According to HSE06 hybrid DFT, NaHSe (Pmc2_1, #26) has a computed band gap of 3.12 eV.
According to r2SCAN+rVV10, Sc2NCl2 (R-3m, #166) has a formation energy of -2.34 eV per atom.